Simulation summary

compound & system & theory & remark & thermodynamic transition level ε(+1/0) relative to the valence band maximum of amorphous La$_2$O$_3$ [eV] \\
\hline
V_O near the a-La$_2$O$_3$/a-SiO$_2$ interface & at a depth of 6.1 Å in amorphous La$_2$O$_3$ from interface 1 & TASK & one site in one model; the glass itself may hold the carrier; includes a wider rearrangement of the stack; the same calculation in HSE06 missed its lab check & 4.04 \\